Calculated properties

EAM (force field) gives CoPd2Ni9 [P4/mmm] a K_0 of 166 GPa.

PET-OMat-S (machine-learned potential) predicts that Gd2YMn4Sn4 [Immm] (remark: not the ground state) has a K_0 of 52 GPa.

PET-OMat-S (machine-learned potential) predicts that Hf2FeCd [P4/mmm] has a K_0 of 104 GPa.

PET-OMAD-S (machine-learned potential) gives Ta2MoGa2 [P4/mbm] a K_0 of 196 GPa.

PET-OMat-S (machine-learned potential) predicts that AuTaNbSb3 [I2_12_12_1] has a K_0 of 119 GPa.

MACE-MPA-0 (machine-learned potential) predicts that ZrMnNi6 [P4/mmm] has a K_0 of 188 GPa.

r²SCAN+rVV10 predicts that RuF2Br2 [Cmmm] (remark: not the ground state) has a K_0 of 24 GPa.

AM05 predicts that Ba2SnOS3 [Immm] has a K_0 of 62 GPa.

MACE-MPA-0 (machine-learned potential) predicts that SnSiMn6Ge4 [P6/mmm] has a K_0 of 96 GPa.

r2SCAN predicts that Ta2CuCo3Ni2 [Cmmm] has a K_0 of 245 GPa.

optB88-vdW predicts that YHBrI [P-3m1] has a K_0 of 33 GPa.

MACE-MPA-0 (machine-learned potential) gives Zn3Al2O6 [R3m] a K_0 of 165 GPa.

PBEsol gives SrNi2Si2 [I4/mmm] a K_0 of 87 GPa.

PET-OMAD-S+D3(BJ) (machine-learned potential) predicts that YScInN3 [Imm2] has a K_0 of 185 GPa.

HSE06 gives Lu3In5 [Cmmm] a K_0 of 60 GPa.

optB88-vdW gives TaRhCu4 [F-43m] a K_0 of 207 GPa.

PBEsol gives FePdNi6 [P4/mmm] a K_0 of 222 GPa.

PBEsol gives Sc2OsCu [P4/mmm] a K_0 of 126 GPa.

PET-OMat-S (machine-learned potential) gives Ti2FePd9 [P4/mmm] a K_0 of 170 GPa.

SevenNet-l3i5+D3(BJ) (machine-learned potential) gives ZnAl2GeO6 [P-3m1] (on the lattice of ZnGa2GeO6) a K_0 of 66 GPa.

SevenNet-l3i5 (machine-learned potential) gives La3SO3 [R-3] a K_0 of 77 GPa.

MACE-MPA-0 (machine-learned potential) gives K2SrSb2O7 [I4/mmm] a K_0 of 63 GPa.

MACE-MPA-0 (machine-learned potential) predicts that RbCoGaF6 [P-31m] has a K_0 of 27 GPa.

LDA gives LiTaRuSi [F-43m] a K_0 of 210 GPa.